[r2SCAN] half-Heusler NiScSb, neutral antisite nickel on the antimony sublattice (NiSb), 24-atom cell: mean outward shift of the defect site's first shell of neighbours = -0.012 Å, largest shift of a host atom = 0.050 Å